Calculated properties

MACE-MPA-0 (machine-learned potential) predicts that Mg₂La₂Sb₂O in I4/mmm has a C44 of 20.58 GPa, a Poisson's ratio from the Hill-averaged bulk and shear moduli of 0.287, a longitudinal wave velocity of the polycrystalline aggregate of 4.138 km/s, a S-wave velocity of the polycrystalline material of 2.261 km/s and a θD from elastic constants of 260.7 K.